{"formula": "clean amorphous HfO2 after replacing O with 2 Cl at 0.8 nm⁻²", "case": "recoil ejection of Cl from the surface, kick along the outward normal to the Cl atom, which has 2 Cl-Hf bonds to the surface and lies 0.44 Å below the highest atom, 1.19 nm² cell at 0 K", "xc": "HSE06 on r2SCAN geometries", "remark": "not checked against measurements; a learned potential made the glass", "vertical dissociation energy for removing a neutral chlorine atom at fixed geometry [eV]": 5.67}